Formula  Symmetry  Method  Result
SrTeS2  C2/c  r2SCAN+rVV10  me* at 4° from a 0.21 m0; b-axis electron effective mass 0.25 m0; me* (4° from c*) 2.6 m0
CaLaNi8C2  P6/mmm  r²SCAN  V/N 12.3 Å³/atom
NaLiCo2Cl6  C2/c  r2SCAN+U+rVV10  energy above the convex hull 51 meV atom⁻¹; density 2.66 g/cm³
Ba2Ga3Al5  Ibam  r²SCAN  Al 3p electron count per atom (filled states) 2.2; centroid of the occupied Al 3p PDOS (EF = 0) -3.26 eV
Zr3InC  Cmcm  r²SCAN  worst-axis ρ0λ 37.3 ×10⁻¹⁶ Ω m²
Li4Y3BiS8  R-3m  r2SCAN shifted to the HSE06 gap + SOC  n∞ 2.49; electronic contribution to the dielectric constant 6.20; real part of the complex refractive index at 589 nm 2.67; Δn(λ → ∞) 0.116; birefringence value (Δn) at λ = 589 nm 0.151; constringence 9.9
CeRh3B  Pm-3m  r²SCAN  imaginary part of the interband dielectric function at 0.5 eV 29; imaginary part of the interband dielectric function at 0.75 eV 28; imaginary part of the interband dielectric function at 1 eV 18; imaginary part of the interband dielectric function at 1.25 eV 18; imaginary part of the interband dielectric function at 1.5 eV 21; imaginary part of the interband dielectric function at 2 eV 32
Y4BiTeSe2  P2/m  r2SCAN+rVV10  elastic tensor component C11 124 GPa; elastic tensor component C12 37.4 GPa; elastic tensor component C13 56.1 GPa; elastic tensor component C22 125 GPa; elastic tensor component C23 56.7 GPa; elastic tensor component C33 114 GPa
Y6CuAl5  Cmmm  r²SCAN  average QTAIM atomic volume of Y 17.6 Å3; average QTAIM atomic volume of Cu 24.2 Å3; average QTAIM atomic volume of Al 29.6 Å3
Ba2Pb(AsO4)2  R-3m  r2SCAN shifted to the HSE06 gap  n∞ 1.91; electronic contribution to the dielectric constant 3.63; real part of the complex refractive index at 589 nm 1.94; Δn(λ → ∞) 0.029; birefringence value (Δn) at λ = 589 nm 0.029; constringence 38
FePd4Au3  P4/mmm  r²SCAN  magnitude of the spin contribution to the iron magnetic moment in the presence of SOC 3.58 μB; magnitude of the spin contribution to the palladium magnetic moment in the presence of SOC 0.18 μB; net spin moment with SOC 4.20 μB per formula unit
C20H20Br2CuN4O4  P-1  HSE  calculated band gap 3.16 eV
Pd2Pt3Sn2  C2/m  r²SCAN  orbital-resolved DOS at EF for Pd 4d (eV⁻¹ per Pd atom) 0.33; orbital-resolved DOS at EF for Pt 5d (eV⁻¹ per Pt atom) 0.38; orbital-resolved DOS at EF for Sn 5s (eV⁻¹ per Sn atom) 0.068; orbital-resolved DOS at EF for Sn 5p (eV⁻¹ per Sn atom) 0.32
Li5Ca9(BO3)7F2  P1  r2SCAN + SOC  electronic band gap at the r2SCAN+SOC level 4.90 eV
Hf3Mo3AsP2  P-62m  r²SCAN  calculated band gap 0.00 eV
NaAg2CuF6  P21/c  r2SCAN+U  ΔHf -1.78 eV/atom